formula & symmetry & system & functional & remark & interaction energy of the pair (negative for attraction) [eV] \\
\hline
W$_{4}$Ir$_{4}$MnCo$_{7}$ & Pm & middle pair & r²SCAN+rVV10 & doubtful: it includes the strain energy of another functional's geometry & 0.108 \\
Co$_{25}$Pb$_{2}$ & I4/mmm & middle pair & DFT-HSE06 & doubtful: it includes the strain energy of another functional's geometry & -0.742 \\
Cd5InHg2Zn4S12 & P3m1 & far pair & DFT-HSE06 & doubtful: it includes the strain energy of another functional's geometry & 0.190 \\
Gd$_{2}$Nb$_{2}$PO$_{7}$ & P1 & widely separated impurity pair & PET-OMat-S (machine-learned potential) & - & -1.666 \\
Zr$_{8}$ZnO$_{9}$ & P1 & middle pair & DFT-r2SCAN & doubtful: the cell, or its vacuum, may be too small for this result & -0.073 \\
Rh$_{3}$Al$_{2}$Pt$_{22}$ & P1 & widely separated impurity pair & optPBE-vdW & doubtful: it includes the strain energy of another functional's geometry & 0.249 \\
Ti$_{8}$AlS$_{9}$ & R3m & widely separated impurity pair & DFT-r2SCAN & doubtful: the cell, or its vacuum, may be too small for this result & -0.010 \\
Ga$_{2}$Al$_{4}$P$_{5}$Se & Cm & widely separated impurity pair & DFT-HSE06 & doubtful: it includes the strain energy of another functional's geometry & 0.157 \\